Calculated properties

bare (111) facet of bixbyite-structured In2O3, reaction In* + SiCl4(g) → [1 Si in In's place, with 1 Cl adsorbed]* + InCl3(g) at a top In atom (originally bonded to 5 O), 1.78 nm^2 surface supercell
functional: HSE06-D3(BJ)//r2SCAN+rVV10
remark: not checked against measurements
ΔE_rxn of the conversion: -1.97 eV